First-principles data

* Pca2₁ HfO<sub>2</sub> with 9.38% Ni on cation sites, compensated by vacancies on 4.69% of O sites, zero stress, one Hf<sub>29</sub>Ni<sub>3</sub>O<sub>61</sub> special quasirandom structure (SQS): r2SCAN meta-GGA (remark: not checked against measurements) mean optical dielectric constant 4.68
* Ta,N-codoped polar orthorhombic HfO<sub>2</sub> (Pca2₁) with Ta on 3.12% of cation sites and N on 1.56% of anion sites, zero stress, one Hf<sub>31</sub>TaO<sub>63</sub>N special quasirandom structure (SQS): DFT-LDA (remark: not checked against measurements) mean optical dielectric constant 5.25
* cation-codoped polar orthorhombic Hf<sub>0.5</sub>Zr<sub>0.5</sub>O<sub>2</sub> containing Y (12.5% of cation sites) and W (6.25% of cation sites), zero stress, one Hf<sub>13</sub>Zr<sub>13</sub>Y<sub>4</sub>W<sub>2</sub>O<sub>64</sub> special quasirandom structure (SQS): HSE06 hybrid DFT (remark: not checked against measurements) mean optical dielectric constant 4.53
* Y-doped, O-deficient tetragonal ZrO<sub>2</sub> (P42/nmc) with Y on 12.5% of cation sites and compensating vacancies on 3.12% of O sites, ε<sub>xx</sub> = ε<sub>yy</sub> = 0% referred to the polar phase's (111) plane, this phase's own lowest-energy orientation, one SQS realization, Zr<sub>28</sub>Y<sub>4</sub>O<sub>62</sub>: DFT (PBEsol) (remark: not checked against measurements; the tetragonal cell is distorted, and is tetragonal only on average) mean optical dielectric constant 5.37
* Lu-doped, O-deficient tetragonal ZrO<sub>2</sub> (P42/nmc) with Lu on 6.25% of cation sites and compensating vacancies on 1.56% of O sites, ε<sub>xx</sub> = ε<sub>yy</sub> = +2% referred to the polar phase's (111) plane, this phase's own lowest-energy orientation, one SQS realization, Zr<sub>30</sub>Lu<sub>2</sub>O<sub>63</sub>: DFT-LDA (remark: not checked against measurements) mean optical dielectric constant 5.46
* charge-compensated Ga/Sc co-doped polar orthorhombic ZrO<sub>2</sub> (Pca2_1) with Ga on 3.12% and Sc on 3.12% of cation sites and vacancies on 1.56% of O sites, zero stress, one Zr<sub>30</sub>GaScO<sub>63</sub> special quasirandom structure (SQS): HSE06 hybrid DFT (remark: not checked against measurements) mean optical dielectric constant 4.63
* monoclinic (P21/c) Hf0.5Zr0.5O2 with Ga on 6.25% of the cation sites and compensating vacancies on 1.56% of the O sites, stress-free, one quasi-random Hf15Zr15Ga2O63 cell: DFT-LDA (remark: not checked against measurements) mean optical dielectric constant 5.08
* Nd-doped, O-deficient tetragonal ZrO<sub>2</sub> (P42/nmc) with Nd on 12.5% of cation sites and compensating vacancies on 3.12% of O sites, zero stress, one Zr<sub>28</sub>Nd<sub>4</sub>O<sub>62</sub> special quasirandom structure (SQS): r2SCAN meta-GGA (remark: not checked against measurements) mean optical dielectric constant 4.97
* La-doped, O-deficient tetragonal Hf<sub>0.5</sub>Zr<sub>0.5</sub>O<sub>2</sub> (P42/nmc) with La on 12.5% of cation sites and compensating vacancies on 3.12% of O sites, ε<sub>xx</sub> = ε<sub>yy</sub> = -2% referred to the polar phase's (001) plane, this phase's own lowest-energy orientation, one SQS realization, Hf<sub>14</sub>Zr<sub>14</sub>La<sub>4</sub>O<sub>62</sub>: r2SCAN+rVV10 (remark: not checked against measurements; the tetragonal cell is distorted, and is tetragonal only on average) mean optical dielectric constant 4.85
* polar orthorhombic (Pca21) Hf0.5Zr0.5O2 with Gd on 6.25% of the cation sites and compensating vacancies on 1.56% of the O sites, stress-free, one quasi-random Hf15Zr15Gd2O63 cell: HSE06 hybrid DFT (remark: not checked against measurements) mean optical dielectric constant 4.50
* La,F-codoped polar orthorhombic HfO<sub>2</sub> (Pca2₁) with La on 3.12% of cation sites and F on 1.56% of anion sites, zero stress, one Hf<sub>31</sub>LaO<sub>63</sub>F special quasirandom structure (SQS): r2SCAN meta-GGA (remark: not checked against measurements) mean optical dielectric constant 4.67
* t-Hf<sub>0.5</sub>Zr<sub>0.5</sub>O<sub>2</sub> (space group P42/nmc) co-doped with 6.25% Gd and 6.25% Sc on cation sites plus 3.12% compensating V_O per O site, zero stress, one Hf<sub>14</sub>Zr<sub>14</sub>Gd<sub>2</sub>Sc<sub>2</sub>O<sub>62</sub> special quasirandom structure (SQS): HSE06 hybrid DFT (remark: not checked against measurements; the tetragonal cell is distorted, and is tetragonal only on average) mean optical dielectric constant 4.50
* Sr-doped, O-deficient tetragonal Hf<sub>0.5</sub>Zr<sub>0.5</sub>O<sub>2</sub> (P42/nmc) with Sr on 3.12% of cation sites and compensating vacancies on 1.56% of O sites, ε<sub>xx</sub> = ε<sub>yy</sub> = -3% referred to the polar phase's (111) plane, this phase's own lowest-energy orientation, one SQS realization, Zr<sub>16</sub>Hf<sub>15</sub>SrO<sub>63</sub>: DFT (PBEsol) (remark: not checked against measurements; the tetragonal cell is distorted, and is tetragonal only on average) mean optical dielectric constant 5.13
* Ca-doped, O-deficient tetragonal ZrO<sub>2</sub> (P42/nmc) with Ca on 3.12% of cation sites and compensating vacancies on 1.56% of O sites, zero stress, one Zr<sub>31</sub>CaO<sub>63</sub> special quasirandom structure (SQS): r2SCAN meta-GGA (remark: not checked against measurements) mean optical dielectric constant 5.01
* charge-compensated La/Sc co-doped polar orthorhombic Hf<sub>0.5</sub>Zr<sub>0.5</sub>O<sub>2</sub> (Pca2_1) with La on 3.12% and Sc on 3.12% of cation sites and vacancies on 1.56% of O sites, zero stress, one Hf<sub>15</sub>Zr<sub>15</sub>LaScO<sub>63</sub> special quasirandom structure (SQS): DFT (PBEsol) (remark: not checked against measurements) mean optical dielectric constant 5.30
* monoclinic Hf<sub>0.5</sub>Zr<sub>0.5</sub>O<sub>2</sub>, space group P21/c, doped with gallium (18.8% of cation sites) and containing 4.69% compensating oxygen vacancies, zero stress, one Hf<sub>13</sub>Zr<sub>13</sub>Ga<sub>6</sub>O<sub>61</sub> special quasirandom structure (SQS): DFT (PBEsol) (remark: not checked against measurements; the cell is held, and may deform if free) mean optical dielectric constant 4.90
* P21/c-phase ZrO<sub>2</sub> with 6.25% of cation sites La, 3.12% of cation sites Ge and 1.56% of O sites vacant to compensate charge, zero stress, one Zr<sub>29</sub>La<sub>2</sub>GeO<sub>63</sub> special quasirandom structure (SQS): r2SCAN meta-GGA (remark: not checked against measurements) mean optical dielectric constant 4.75
* monoclinic (P21/c) Hf<sub>0.5</sub>Zr<sub>0.5</sub>O<sub>2</sub> where Y occupies 6.25% of the cation sites and F occupies 3.12% of the anion sites, zero stress, one Hf<sub>15</sub>Zr<sub>15</sub>Y<sub>2</sub>O<sub>62</sub>F<sub>2</sub> special quasirandom structure (SQS): r2SCAN meta-GGA (remark: not checked against measurements) mean optical dielectric constant 4.58
* charge-compensated Al/Ce co-doped polar orthorhombic Hf<sub>0.5</sub>Zr<sub>0.5</sub>O<sub>2</sub> (Pca2_1) with Al on 6.25% and Ce on 3.12% of cation sites and vacancies on 1.56% of O sites, zero stress, one Zr<sub>15</sub>Hf<sub>14</sub>Al<sub>2</sub>CeO<sub>63</sub> special quasirandom structure (SQS): r2SCAN meta-GGA (remark: not checked against measurements) mean optical dielectric constant 4.87
* tungsten-doped monoclinic Hf<sub>0.5</sub>Zr<sub>0.5</sub>O<sub>2</sub>, S.G. P21/c, cation-site fractions 6.25% W and 3.12% compensating vacancies, zero stress, one Zr<sub>15</sub>Hf<sub>14</sub>W<sub>2</sub>O<sub>64</sub> special quasirandom structure (SQS): HSE06 hybrid DFT (remark: not checked against measurements) mean optical dielectric constant 4.46
* Si+Ti co-substituted ZrO<sub>2</sub> with the tetragonal P42/nmc structure (cation-site fractions: 6.25% Si, 6.25% Ti), zero stress, one Zr<sub>28</sub>Si<sub>2</sub>Ti<sub>2</sub>O<sub>64</sub> special quasirandom structure (SQS): r2SCAN+rVV10 (remark: not checked against measurements; the tetragonal cell is distorted, and is tetragonal only on average; the cell is held, and may deform if free) mean optical dielectric constant 5.07
* monoclinic Hf<sub>0.5</sub>Zr<sub>0.5</sub>O<sub>2</sub>, space group P21/c, doped with lanthanum (6.25% of cation sites) and containing 1.56% compensating oxygen vacancies, zero stress, one Hf<sub>15</sub>Zr<sub>15</sub>La<sub>2</sub>O<sub>63</sub> special quasirandom structure (SQS): DFT (PBEsol) (remark: not checked against measurements) mean optical dielectric constant 5.11
* t-HfO<sub>2</sub> (space group P42/nmc) co-doped with 6.25% La and 3.12% Ce on cation sites plus 1.56% compensating V_O per O site, zero stress, one Hf<sub>29</sub>La<sub>2</sub>CeO<sub>63</sub> special quasirandom structure (SQS): DFT-LDA (remark: not checked against measurements; the tetragonal cell is distorted, and is tetragonal only on average) mean optical dielectric constant 5.28
* Ga+Nb co-substituted Hf<sub>0.5</sub>Zr<sub>0.5</sub>O<sub>2</sub> with the tetragonal P42/nmc structure (cation-site fractions: 12.5% Ga, 12.5% Nb), zero stress, one Hf<sub>12</sub>Zr<sub>12</sub>Ga<sub>4</sub>Nb<sub>4</sub>O<sub>64</sub> special quasirandom structure (SQS): r2SCAN+rVV10 (remark: not checked against measurements; the tetragonal cell is distorted, and is tetragonal only on average) mean optical dielectric constant 4.96